SiO₂/Si(001) interface, Si dangling bond (backed by three Si, a model of the Pb1 centre) with added SH near the interface, Si side of interface 2, d = 0.7 Å by HSE06 (remark: one site in one model; the site was built around H, so may be tight; a lower structure may be missing; not checked against measurements) -> passivation reaction energy (negative if exothermic) exchanging atoms with orthorhombic S8 and H2 molecules (Fermi level at mid-gap of Si) -1.34 eV, ΔE_rxn for passivation (H₂S in, 1/2 H₂ out, EF at Si midgap, neg. = exothermic) -0.91 eV
Si dangling bond (backed by three C) with added SH near the interface of SiO2 on the polar faces of 4H-SiC, in the 4H-SiC, 0.8 Å away from interface 1 with SiO₂, Si face (0001) by r2SCAN (remark: one site in one model; the site was built around H, so may be tight; a lower structure may be missing; the passivant also bonds to other atoms; not checked against measurements) -> passivation reaction energy (negative if exothermic) exchanging atoms with orthorhombic S8 and H2 molecules (Fermi level at mid-gap of 4H-SiC) -0.37 eV, passivation reaction energy (negative if exothermic) from H2S, releasing 1/2 H2 (Fermi level at mid-gap of 4H-SiC) -0.09 eV